Computed values

Task: estimate the r2SCAN+rVV10 result for GeSi2O6 [C222] (-0.75% axial strain in the [001] direction).
Answer: computed smallest direct gap 5.303 eV